DFT results

## O-terminated TiN(111) with 1 ML O on the sites of the next N layer and H on 1/3 of the O atoms, tetrakis(dimethylamido)hafnium adsorbed on a full inhibitor layer of 3-hexyne (bound by hexyne + H* → C6H11*; 3.1 per nm²), 1.62 nm² cell, gas at 10 Pa
transition-state theory on optB88-vdW//r2SCAN+rVV10 results
remark: not checked against measurements; with estimated vibrations
log10(θ) at adsorption-desorption equilibrium for the intact molecule, 250 °C, reactions ignored: -7.5

## (110) face of molybdenum with a half monolayer of atomic oxygen adsorbed in threefold hollow positions (2×1 periodicity), tricarbonyl(trimethylenemethane)ruthenium adsorbed on a full inhibitor layer of (dimethylamino)trimethylsilane (bound by SiMe3(NMe2) → SiC3H9* + C2H6N*; 1.1 per nm²), 1.82 nm² cell, gas at 10 Pa
transition-state theory on rev-vdW-DF2//r2SCAN+rVV10 results
remark: not checked against measurements; with estimated vibrations
log10(θ) at adsorption-desorption equilibrium for the intact molecule, 250 °C, reactions ignored: -9.2

## clean tungsten (110) surface, dichlorobis(cyclopentadienyl)hafnium adsorbed on a full inhibitor layer of butanethiol (bound by BuSH → C4H9S* + ½ H2; 6.1 per nm²), less one molecule per cell,, 1.48 nm² cell, gas at 10 Pa
transition-state theory on optB88-vdW//r2SCAN+rVV10 results
remark: not checked against measurements; the reference layer relaxed to a lower form; with estimated vibrations
log10(θ) at adsorption-desorption equilibrium for the intact molecule, 250 °C, reactions ignored: -6.6

## OH-terminated amorphous HfO2 (6.7 OH nm⁻²), Hf(NO3)4 adsorbed on a full inhibitor layer of aniline (bound by aniline + OH* → C6H6N* + H2O; 4.2 per nm²), 1.19 nm² cell, gas at 10 Pa
transition-state theory on optB88-vdW//r2SCAN+rVV10 results
remark: not checked against measurements; one patch of a glass that a learned potential made; with estimated vibrations
log10(θ) at adsorption-desorption equilibrium for the intact molecule, 250 °C, reactions ignored: -8.0

## amorphous MoO3 with 4.1 OH per nm² (a model of molybdenum's native oxide), MoCl5 adsorbed on a full inhibitor layer of butylphosphonic acid (bound by BuPO3H2 + OH* → PC4H10O3* + H2O; 3.4 per nm²), 1.46 nm² cell, gas at 10 Pa
transition-state theory on r2SCAN+rVV10 results
remark: not checked against measurements; one patch of a glass that a learned potential made; with estimated vibrations
log10(θ) at adsorption-desorption equilibrium for the intact molecule, 400 °C, reactions ignored: -5.6

## OH-terminated amorphous SiO2 (4.1 OH nm⁻²), H2O adsorbed on a full inhibitor layer of butyltrihydroxysilane (bound by Si(nBu)(OH)3 + H* → SiC4H11O2* + H2O; 2.8 per nm²), 1.45 nm² cell, gas at 10 Pa
transition-state theory on ωB97M-V//r2SCAN+rVV10 results
remark: r2SCAN+rVV10 missed its lab check on layers' densities and losses; one patch of a glass that a learned potential made; the slab has a lower form
log10(θ) at adsorption-desorption equilibrium for the intact molecule, 250 °C, reactions ignored: -4.7

## clean ruthenium (0001) surface, RuO4 adsorbed on a full inhibitor layer of butanoic acid (bound by nPrCOOH → C4H7O2* + ½ H2; 6.3 per nm²), less one molecule per cell,, 1.57 nm² cell, gas at 10 Pa
transition-state theory on optB88-vdW//r2SCAN+rVV10 results
remark: not checked against measurements; it binds more strongly between the inhibitors; the adsorbed precursor is ionized, so this holds only at about one per cell; with estimated vibrations
log10(θ) at adsorption-desorption equilibrium for the intact molecule, 250 °C, reactions ignored: -2.8

## β-Si3N4(0001) with 6.0 OH and 6.0 NH per nm², carrying the product of O-H* + Ru(PhEt)(Et-chd) → O-Ru(PhEt)(Et-chd·H)*, H2 adsorbed, 1.50 nm² cell, gas at 10 Pa
transition-state theory on rev-vdW-DF2//r2SCAN+rVV10 results
remark: not checked against measurements; the slab has a lower form
log10(θ) at adsorption-desorption equilibrium for the intact molecule, 250 °C, reactions ignored: -7.6

## pristine NiAl(110), bis(ethylcyclopentadienyl)ruthenium adsorbed on a full inhibitor layer of butanethiol (bound by BuSH → C4H9S* + ½ H2; 6.5 per nm²), less one molecule per cell,, 0.92 nm² cell, gas at 10 Pa
transition-state theory on rev-vdW-DF2//r2SCAN+rVV10 results
remark: not checked against measurements; the reference layer relaxed to a lower form; with estimated vibrations
log10(θ) at adsorption-desorption equilibrium for the intact molecule, 250 °C, reactions ignored: -8.3

## disordered RuO2 layer on Ru(0001), with 3.8 OH per nm² (a model of ruthenium's native oxide), trichloro(cyclopentadienyl)hafnium adsorbed, 1.57 nm² cell, gas at 10 Pa
transition-state theory on rev-vdW-DF2//r2SCAN+rVV10 results
remark: not checked against measurements; a structure isn't fully relaxed; includes a change of the surface's moments; its electronic state is in doubt; one patch of a glass that a learned potential made
log10(θ) at adsorption-desorption equilibrium for the intact molecule, 250 °C, reactions ignored: -0.7

## amorphous WO3 with 4.1 OH per nm² (a model of tungsten's native oxide), carrying the product of O-H* + RuCp2 → O-Ru(C5H5)* + CpH, H2 adsorbed, 1.46 nm² cell, gas at 10 Pa
transition-state theory on r2SCAN+rVV10 results
remark: not checked against measurements; one patch of a glass that a learned potential made; the precursor's own reaction is doubtful
log10(θ) at adsorption-desorption equilibrium for the intact molecule, 250 °C, reactions ignored: -7.0

## pristine TiC(100), bis(ethylcyclopentadienyl)ruthenium adsorbed on a full inhibitor layer of butanethiol (bound by BuSH → C4H9S* + H*; 2.5 per nm²), less one molecule per cell,, 1.21 nm² cell, gas at 10 Pa
transition-state theory on optB88-vdW//r2SCAN+rVV10 results
remark: not checked against measurements; with estimated vibrations
log10(θ) at adsorption-desorption equilibrium for the intact molecule, 250 °C, reactions ignored: -1.7